Simulation summary

Compound; System; Method; Remark; Result
amorphous InGaZnO_x (In/Ga/Zn molar ratio 3/1/1); "In atom (neighbours O at 2.03, 2.15, 2.16, 2.16, 2.38 and 2.55 Å; nearest metal Zn at 3.00 Å; 2.77 Å from the defect) at interstitial H (charge +1; as a hydroxyl; nearest metals In at 2.6 Å, In at 2.6 Å, In at 2.8 Å, In at 2.9 Å and In at 3.1 Å)"; r²SCAN ΔSCF; "not checked against measurements; a learned potential made the glass; without the cell's charged background, about 0.2 eV higher per unit of positive charge"; ΔEB(In 3d) with respect to the pristine-film In average 0.08 eV
the reaction Rh(cod)(Cp)* + O* → Rh(cyclo[CH2CH2CHCHCH2CHCHCH])(Cp)* + OH* on Rh(111); cod: 1,5-cyclooctadiene; rev-vdW-DF2; "this method missed its lab check; DFT didn't follow the whole path"; Ea relative to separately adsorbed reactants 1.38 eV
the gas-phase reaction [GaH2(NEt2)]2 → 2 GaH2(NEt2); -; a collision-limit estimate on CCSD(T)//PBE0-D3(BJ); not checked against measurements; "upper-bound log10 k(p→∞) at 200 °C, with k in s⁻¹ -1.0; upper-bound log10 k(p→∞) at 300 °C, with k in s⁻¹ 2.7; upper-bound log10 k(p→∞) at 400 °C, with k in s⁻¹ 5.4"
SiH3Cl adsorbed on Co/Si-terminated CoSi(100); -; optB88-vdW//rev-vdW-DF2; the same calculation in rev-vdW-DF2 missed its lab check on binding energies; "harmonic ΔG_ads at 200 °C, 10 Pa -0.25 eV; harmonic ΔG_ads at 300 °C, 10 Pa 0.00 eV; harmonic ΔG_ads at 400 °C, 10 Pa 0.24 eV"